{"formula": "(001) infinite-layer LaNiO2 surface", "case": "a half-occupied layer of NiO2 termination above La", "xc": "DFT-r2SCAN", "E_surf [J/m2]": 1.18}
{"formula": "(001) Sr2LaPt surface", "sg": "P4/nmm", "case": "Sr termination above Sr and Pt", "xc": "DFT-r2SCAN", "E_surf [J/m2]": 0.40}